First-principles data

* amorphous oxide with a metal composition of In:Ga:Zn = 4:1:1, In atom (bonded to 5 O; 3.96 Å from the defect) at interstitial H (charge -1; as a hydroxyl; nearest metals In at 2.5 Å, In at 2.7 Å, In at 2.8 Å, In at 3.2 Å and In at 3.3 Å): HSE06 on r2SCAN geometries (remark: such values missed their lab check, which had only other elements; a learned potential made the glass; metals trap two of the electrons, and in HSE06 such forms are almost never as stable as charge +1; includes a lasting rearrangement of the glass) C_Q(¹¹⁵In) -328 MHz
* Pt(111), with a quarter layer of O in fcc hollows (2×2), C atom (in C9H15Pt; bonded to 3 H and Pt; 4.4 Å above the adsorbate-free surface's top heavy atom; one of 2 alike) of the adsorbed product of the step Pt(MeCp)Me3 → C9H15Pt* + H* (Pt(MeCp)Me3 dissociates at a C-H bond of the ring's methyl), coverage 0.94 per nm²: r2SCAN on r2SCAN+rVV10 geometries (remark: the program warned about the relaxation's electronic state; the product may have lower forms; a charge-transfer final state, so the main line may lie higher) final-state Bader charge of C, including the core-hole charge -1.05 e, adsorbate Bader electron gain in the core-hole state (overstates charge transfer) 0.72
* Pt at the Mo(110)/β-Si3N4(0001) coincidence interface, substituting on the most compressed Mo site, one solute atom per 1.05 nm², matched at 15:2 surface cells, rotated by 19.5°, Si3N4 strained by 3.6% and 1.5%: DFT-r2SCAN (remark: not checked against measurements; an idealized interface, with no sites tried inside the Si3N4) energy change on moving the solute from a substitutional site in bulk Mo to the segregation site 0.34 eV
* perovskite SrHfO3 with 1 La and 1 K co-substituted on the Sr site in 8 formula units, lowest arrangement found, stress-free, space group Pm: DFT-PBEsol (remark: not checked against measurements) calculated VBM–CBM gap 4.18 eV